Zr2Ti3N5 (Immm), (010) surface, 8.8 Å film by PBEsol -> work function 2.6 eV
Ag6InGa8 (R-3), neutral Ga vacancy (9-fold site), 30-atom cell, from the pure elements by HSE06 (remark: doubtful: it includes the strain energy of another functional's geometry) -> formation energy 0.3 eV
(10-10) CoPdSn₂ surface (P-3m1), film 3.4 angstroms in thickness by PBEsol -> surface energy 1.3 J/m2
KClF₆ (R-3), Se replacing Cl (SeCl), 1/4 substitution by GW (G0W0 from r2SCAN) (remark: doubtful) -> calculated widest gap near the Fermi level 3.940 eV
Y₃Sn₂Ge₂ (Cmcm) by PBEsol -> volume 24 Å³/atom
Ba₂Pt₄Ga₃Sn (P-4m2), neutral Sn-on-Pt antisite defect (SnPt) (site 2 of 3), relative to the pure elements, supercell of 30 atoms by r²SCAN -> formation energy 1.2 eV
(11-20) Nb₄ZnSnC₂ surface (P-6m2), film 7.9 angstroms in thickness by N12 -> calculated band gap 0.0 eV
InGa₅Al₂Sb₈ (P1), neutral Ga-on-Al antisite defect (GaAl) (site 1 of 2), relative to the pure elements, supercell of 32 atoms by PET-MAD-S 1.6 (machine-learned potential) -> formation energy 0.1 eV
(010) Cr₂O₃ surface (Immm), film 5.8 angstroms in thickness by PBEsol (remark: not the ground state) -> work function 4.2 eV; vs observed: Cr2O3 (R-3c): work function 5 eV (photoemission spectroscopy)
Hg3Zn3S2Se4 (P3m1), neutral Hg-on-Zn antisite (site 3 of 3), 48-atom cell, from the pure elements by PBEsol -> formation energy 1.0 eV
VB₃ (C2/m) by r²SCAN -> calculated band gap 0.0 eV
HfAgGe₂ (P4/nmm), Sn replacing Ge (SnGe) (next to 4 Ge and 4 Hf), 1/16 substitution by PBEsol -> density of states within about 0.4 eV of the Fermi level 0.387 states/eV per atom
CrPd₄ (I4/m) by PBEsol (remark: not the ground state) -> volume 14 Å³/atom
GdCo₂Ge₂ (I4/mmm), neutral vacancy on the Co sublattice (VCo), supercell size: 30 atoms by PBEsol -> mean outward shift of the defect site's first shell of neighbours -0.239 Å, largest shift of a host atom 0.244 Å
SnPtS₂Se₂ (C2/m), atomically thin sheet, thickness of 2 layers by mTASK -> electron affinity 4.5 eV
(100) Fe₄Ni₅ surface (I4/mmm), film 3.8 angstroms in thickness by HSE06 (remark: doubtful: it includes the strain energy of another functional's geometry) -> surface energy 2.1 J/m2
(110) Cu₂CdSiS₂Te₂ surface (Fmm2), film 14.4 angstroms in thickness by PBEsol -> surface energy 0.5 J/m2
MnFe₃CoNi (P4mm) by PBEsol (remark: doubtful) -> density of states within about 0.2 eV of the Fermi level 1.154 states/eV per atom, spin polarisation near the Fermi level -3.16 %, shear modulus (Hill average) 120.4 GPa, Young's modulus (Hill average) 301.2 GPa, elastic constant C11 424.9 GPa, elastic constant C12 27.73 GPa
(010) Mn₂ZrWO₈ surface (Cmmm), film 10.5 angstroms in thickness by HSEsol (remark: not the ground state) -> largest spin moment on one atom 3.529 μB
(001) Ni₄CuSe₈ surface (F-43m), film 9.9 angstroms in thickness by r²SCAN -> work function 5.3 eV
Cs₂NbSeCl₅ (I4mm), Br replacing Se (BrSe), 1/4 substitution by DD-RSH-CAM -> calculated gap between filled and empty levels 3.504 eV, net spin moment of the cell 1 μB, largest spin moment on one atom 0.813 μB
Ti₄VMo (Amm2) by PET-OMat-S (machine-learned potential) (remark: doubtful: the cell is unstable against strain in DFT) -> bulk modulus 117 GPa
Ag₄CdHgSn₂S₄Se₄ (P1) by PET-MAD-S 1.6 (machine-learned potential) -> energy of mixing from Ag2CdSnS2Se2 and Ag2HgSnS2Se2 in the C2 structure 0.087 meV/atom
La₅Y₃Sb₈ (R-3m), neutral La-on-Y antisite defect (LaY), relative to the pure elements, supercell of 32 atoms by PBEsol -> formation energy -0.1 eV